Computed values

At the r2SCAN+rVV10 level, Ta5Ru (C2/m) shows a computed VBM–CBM gap of 0.0 eV.